{"formula": "AgLi3H8N4", "sg": "I-4", "case": "+3% biaxial strain in the (001) plane", "xc": "HSE06@PBE", "calculated bandgap energy [eV]": 3.19}
{"formula": "orthorhombic ordered W0.75Mo0.25Se2", "sg": "Imm2, No. 44", "case": "-0.75% equibiaxial strain in (010)", "xc": "DFT (PBE)", "calculated minimum direct band gap [eV]": 1.137}
{"formula": "GeSe", "case": "sheet, -1.5% biaxial strain in its plane", "xc": "hybrid DFT (HSE06)", "ionization potential [eV]": 4.14}
{"formula": "orthorhombic TaNbCN", "sg": "Imm2, No. 44", "xc": "DFT (PBE)", "density of electronic states g(E) within roughly 0.4 eV on either side of the Fermi level [states/eV per atom]": 0.507}
{"formula": "tetragonal thallium monoselenide", "sg": "I4/mcm, No. 140", "xc": "TPSS", "remark": "doubtful: it includes the strain energy of another functional's geometry", "formation energy [eV atom⁻¹]": -0.27, "experiment": "TlSe (tetragonal, I4/mcm): formation enthalpy = -61.1 kJ/mol (298 K)"}
{"formula": "orthorhombic ordered Mg0.2Cd0.8Te", "sg": "Imm2, No. 44", "case": "+3.6% equibiaxial strain in (010)", "xc": "DFT (PBE)", "lattice parameter a [angstrom]": 4.838, "cell length b [angstrom]": 22.66, "cell parameter along the c axis [angstrom]": 6.827, "calculated density [g/cc]": 4.933, "mean nearest-neighbour distance [angstrom]": 2.874, "shortest Cd nearest-neighbour distance [angstrom]": 2.887}
{"formula": "tetragonal ordered Mg0.5Zn0.5O", "sg": "P-4m2, No. 115", "xc": "rigid-ion Morse (force field)", "second-order elastic constant C44 [GPa]": 62.61, "νH": 0.385, "isotropic aggregate VP [km/s]": 6.519, "polycrystalline transverse sound velocity [km/s]": 2.818, "Debye temperature from elastic constants [K]": 415.4}
{"formula": "Ag4InBi", "sg": "P-6m2", "xc": "DFT (r2SCAN)", "density of electronic states g(E) within roughly 0.2 eV on either side of the Fermi level [states/eV per atom]": 0.281}